{"formula": "intermetallic Mg7In", "sg": "Fm-3m", "xc": "sX-LDA", "calculated Eg [eV]": 0.00}
{"formula": "rubidium rhodium sulfide RbRhS2", "sg": "R-3m", "xc": "LDA", "average volume per atom [A^3/atom]": 19.9}
{"formula": "manganese phosphide Mn2P", "sg": "P4/nmm", "case": "fixed Mn2As cell", "experiment": "unstrained Mn2P (hexagonal, P-62m): ordered moment 1.68 μB (for Mn, 4.2 K, Mn II site)", "xc": "r2SCAN", "DOS within ~0.2 eV of EF [states/eV per atom]": 0.569, "spin polarization near EF [%]": -6.68, "largest local spin magnetic moment μ_spin [μ_B]": 4.113}
{"formula": "LiNa3Cs2AsP", "sg": "Pm", "xc": "PBEsol", "ΔEf [eV atom⁻¹]": -0.36}
{"formula": "magnesium zinc oxide MgZn5O6", "sg": "P-3m1", "case": "+1% strain along [0001], no Poisson relaxation", "xc": "WC", "calculated Eg [eV]": 1.22}
{"formula": "intermetallic BaCa", "sg": "Cmmm", "xc": "PBEsol", "ΔEf [eV atom⁻¹]": 0.03}
{"formula": "sodium zinc gallium oxide NaZn2GaO4", "sg": "I-42m", "case": "+1% (110) biaxial strain", "xc": "r2SCAN", "remark": "without LO-TO splitting", "highest-frequency Γ mode without LO–TO splitting [cm-1]": 648}
{"formula": "Hf3SiO8", "sg": "I-42m", "xc": "PET-OMAD-S (machine-learned potential)", "remark": "without LO-TO splitting", "highest-frequency Γ mode without LO–TO splitting [cm-1]": 830}
{"formula": "lithium yttrium platinum silicide LiYPtSi", "sg": "F-43m", "xc": "HSE06", "average volume per atom [A^3/atom]": 16.5}
{"formula": "VMn2", "sg": "I4/mmm", "xc": "HSE12+SOC", "remark": "without LO-TO splitting", "highest-frequency Γ mode without LO–TO splitting [cm-1]": 393}
{"formula": "PbBe4SSe4", "sg": "I-4m2", "xc": "r2SCAN", "directionally averaged hole effective mass (harmonic mean) [m_e]": 0.473}
{"formula": "SiSSe", "sg": "C2/m", "case": "-3% (001) biaxial strain", "xc": "HSE06+D3", "average volume per atom [A^3/atom]": 26.6}
{"formula": "MgTiIrTl", "sg": "F-43m", "xc": "B3LYP", "calculated Eg [eV]": 1.46}
{"formula": "intermetallic RuCuZn2", "sg": "P4/mmm", "xc": "r²SCAN+SOC", "DOS within ~0.2 eV of EF [states/eV per atom]": 0.366, "Fermi-surface average of vF [10⁵ m/s]": 4.889}
{"formula": "Ca2Cu3Ga", "sg": "Cm", "xc": "r2SCAN", "electron-phonon resistivity at 300 K [μΩ cm]": 35.0}
{"formula": "CdZnMgSe2Te", "sg": "P1", "xc": "HSE06", "calculated Eg [eV]": 2.17}
{"formula": "CsLiI2", "sg": "P4/nmm", "case": "+3% uniaxial strain along [001]", "xc": "PBEsol+D3+SOC", "calculated Eg [eV]": 3.21}
{"formula": "intermetallic CoNiAl2", "sg": "P4/mmm", "xc": "HSE06", "average volume per atom [A^3/atom]": 11.9}
{"formula": "barium antimonide BaSb", "sg": "P-6m2", "xc": "PBEsol", "G_Hill [GPa]": 15.29, "Young's modulus E in the Hill approximation [GPa]": 39.31, "c11 [GPa]": 52.97, "c12 [GPa]": 31.47, "c13 [GPa]": 13.87, "c33 [GPa]": 52.95}
{"formula": "intermetallic Zr4NiCu", "sg": "Cmmm", "xc": "PBEsol", "remark": "without LO-TO splitting", "highest-frequency Γ mode without LO–TO splitting [cm-1]": 220}
{"formula": "yttrium gallium aluminum nitride YGaAl3N5", "sg": "Imm2", "case": "+1% (100) biaxial strain", "xc": "r2SCAN", "longest Y–neighbour distance in the first coordination sphere [Å]": 2.216, "perpendicular strain ε⊥ along the (100) normal [%]": -0.534}
{"formula": "beryllium silver tin telluride BeAg2SnTe4", "sg": "I-42m", "xc": "MS-B86bl", "remark": "doubtful: it includes the strain energy of another functional's geometry", "ΔEf [eV atom⁻¹]": -0.17}
{"formula": "zincblende SiGe", "case": "(110)-plane biaxial strain: +2%, cell clamped out of plane", "xc": "PBEsol", "energy relative to the unstrained structure [meV atom⁻¹]": 10.32, "⟨σ∥⟩ (tension positive) [GPa]": 3.732}
{"formula": "Mg2ZrLi", "sg": "P4/mmm", "xc": "HSE06", "remark": "doubtful: it includes the strain energy of another functional's geometry", "ΔEf [eV atom⁻¹]": 0.03}
{"formula": "titanium vanadium germanide Ti2VGe6", "sg": "C222", "xc": "HSE06", "ΔEf [eV atom⁻¹]": -0.34}
{"formula": "cesium sodium hydride CsNaH2", "sg": "R3m", "xc": "HSE06", "average volume per atom [A^3/atom]": 22.2}
{"formula": "intermetallic TaPt3", "sg": "Fmmm", "xc": "AM05", "calculated Eg [eV]": 0.00}
{"formula": "CuPF6", "sg": "Fm-3m", "xc": "PET-MAD-S 1.6 (machine-learned potential)", "minimum optical phonon frequency ω_min at the Γ point (imaginary modes negative) [cm-1]": -73.51}
{"formula": "Sr2PtH4", "sg": "I4/mmm", "case": "+2% biaxial strain in the (001) plane, other dimensions held", "xc": "SevenNet-l3i5 (machine-learned potential)", "minimum optical phonon frequency ω_min at the Γ point (imaginary modes negative) [cm-1]": 55.44}
{"formula": "intermetallic RhZn2In", "sg": "I-4m2", "xc": "LDA", "calculated Eg [eV]": 0.00}
{"formula": "Na5H4Cl", "sg": "Immm", "xc": "DD-PBE0", "calculated Eg [eV]": 6.49}
{"formula": "Al3Ga2N3P2", "sg": "R3m", "case": "at 7.5 gigapascals", "xc": "WC", "DOS within ~0.2 eV of EF [states/eV per atom]": 0.107}